DFT results

formula, space group, case, functional, remark, result, measured
(1 1 0)-oriented zinc-blende hafnium carbide surface, -, film thickness 7.1 Å, PBEsol, -, IP 3.38 eV, -
ordered Ga₀.₅Al₀.₅As₀.₅P₀.₅, "I2₁2₁2₁, no. 24", -, LDA, -, average volume per atom 21.2 Å3/atom, -
hexagonal close-packed palladium, -, -, PBE, -, length of lattice vector a 2.768 Å; unit cell dimension c 4.633 Å; volumetric mass density 11.49 g/cm3; mean NN distance 2.768 Å; shortest interatomic distance 2.768 Å, "Pd (fcc, Fm-3m): density = 11.99 g/cm³ (293.15 K)"
ordered VWS₃.₅Se₀.₅, "Pm, no. 6", -, r2SCAN, doubtful: it includes the strain energy of another functional's geometry, formation energy from the elements -0.88 eV per atom, -
La₂YSe₃, "Immm, no. 71", -, PBEsol, -, formation energy from the elements -1.96 eV per atom, -
WMoN2, Pnnm, "(100) surface, 7.4 Å film", PBEsol, -, density of states within about 0.2 eV of the Fermi energy 0.424 states/eV per atom, -
ordered Cd₀.₇₅Hg₀.₂₅S₀.₂₅Te₀.₂₅Se₀.₅, "Cm, no. 8", -, PBEsol, doubtful: the gap is so narrow that the bands may be crossed or inverted, theoretical VBM–CBM gap 0.08 eV, -
ordered AlTe₀.₅Se₀.₅, "R3m, no. 160", "neutral tellurium on the selenium site (Te(Se)), 28 atoms per supercell, pure elements as reference", LDA, doubtful: it includes the strain energy of another functional's geometry, formation energy 0.64 eV, -
(112̄0)-oriented In₂GaP₃ surface, "P3m1, no. 156", film thickness 4.1 Å, HSE06@PBE, -, theoretical smallest direct gap 2.710 eV, -
(112̄0)-oriented Pt₂CdSn surface, "P6̄m2, no. 187", film thickness 8.3 Å, r2SCAN, -, electron work function 4.58 eV, -
(0 0 1)-oriented ordered Zr₀.₂Ti₀.₈N surface, "I4/m, no. 87", film thickness 4.3 Å, PBE, -, mean NN distance 2.094 Å; geometric slab thickness excluding atomic radii 2.273 Å; shortest interatomic distance 2.077 Å, -
RbNaH2O2, Pm, "N substituting for O (6-fold site), 1 in 12", MACE-MPA-0 (machine-learned potential), -, ΔE_sub 4.93 eV, -
inverse perovskite Sr₃SnO, -, -, PBE+D3(BJ), doubtful, "aggregate compressional wave velocity V_P 4.521 km s⁻¹; speed of sound (shear waves, polycrystal) 2.818 km s⁻¹; Debye temperature from elastic wave velocities 308.9 K", -
(101̄1)-oriented BaCd₂Sb₂ surface, "P3̄m1, no. 164", film thickness 11.2 Å, PBE, -, surface energy γ 0.25 J m⁻², -
beta-yttrium disilicate, "C2/m, no. 12", -, HSE06@PBE, -, theoretical largest energy gap near the Fermi level 6.575 eV; theoretical electronic gap between occupied and empty levels 6.575 eV, -
Ge3Sb6Se2STe9, -, sheet, PET-OMat-S (machine-learned potential), doubtful: the cell and its end members may not have kept one structure, mixing energy relative to isostructural GeSb₂SeTe₃ and GeSb₂STe₃ sheets 1.614 meV per atom, -